Calculated properties

compound & space group & case & functional & density of states within about 0.2 eV of the Fermi level [states/eV per atom] & energy relative to the unstrained cell [meV/atom] & mean in-plane stress, positive in tension [GPa] \\
\hline
Hf₂P₃I₃ & Pm, No. 6 & biaxially strained by -0.8% in the (001) plane & PBE+D3(BJ) & 0.207 & 0.945 & -0.663 \\